crystal, symmetry, system, method, remark, result
trigonal ZnHgBe₂Te₄, "P3m1, no. 156", "(112̄0)-oriented surface, 10.4 Å film", DFT-HSE06, -, nearest-neighbor distance averaged over all atoms 2.510 Å; slab thickness between the outermost nuclei 9.713 Å; closest atom–atom distance 2.340 Å
trigonal PbZr₂SrBa₂O₉, "P3̄m1, no. 164", -, DFT-r2SCAN, -, volume per atom 15 Å3/atom
InCdGaF6, P312, "O substituting for F, 1 in 18", DFT-PBEsol, -, cell spin magnetic moment 1 μ_B
tetragonal Sn₂RhNiLa, "P4/nmm, no. 129", -, DFT-PBEsol, without LO-TO splitting, maximum zone-center phonon frequency (no LO-TO splitting) 241 cm⁻¹
VWRu, P4/nmm, "(100) surface, 4.5 Å film", optB88-vdW, doubtful: it includes the strain energy of another functional's geometry, γ_surf 3.3 J m⁻²
cubic NbAu₃Te₄, "P4̄3m, no. 215", "Mg at the Au position, 1 in 12", DFT-HSE06, doubtful: it includes the strain energy of another functional's geometry, ΔE_sub 0.0 eV
monoclinic NiNbHfSi₂, "C2/m, no. 12", "(0 1 0)-oriented surface, 7.6 Å film", DFT-r2SCAN, -, nearest-neighbor distance averaged over all atoms 2.406 Å; slab thickness between the outermost nuclei 6.080 Å; closest atom–atom distance 2.196 Å
CdHgS2, I-42d, "Ga substituting for Cd, 1 in 8", DFT-PBEsol, -, calculated HOMO-LUMO gap 0.000 eV